Calculations on Ti4Fe (#87) (biaxial ε_∥ = +0.8%, (001) plane) with MACE-MPA-0 (machine-learned potential) yield a lowest optical phonon at the zone centre (negative if imaginary) of 82.33 cm⁻¹. Calculations on AsNO (#145) with PBEsol yield a volume of 13.3 Å³/atom. With HSE06, we obtain for VPt4 (#87) a density of states within about 0.2 eV of the Fermi level of 0.801 states/eV per atom. Calculations on IrPt (#123) with HSE06 yield a calculated band gap of 0.00 eV. Calculations on PdAu2Zn (#119) with BEEF-vdW yield a volume of 16.9 Å³/atom. Calculations on CaLa2ZrO6 (R3) with revPBE0+SOC yield a calculated band gap of 6.83 eV. Calculations on Sn3PbSi2 (#44) (+3.6% (100) biaxial strain, out-of-plane dimension fixed) with r2SCAN yield a density of states within about 0.2 eV of the Fermi level of 0.120 states/eV per atom, an energy relative to the unstrained cell of 26.89 meV/atom and a mean in-plane stress, positive in tension of 3.522 GPa. Calculations on MgZn6In (P-6m2) with PBEsol (remark: without LO-TO splitting) yield a highest zone-center phonon frequency of 254 cm-1.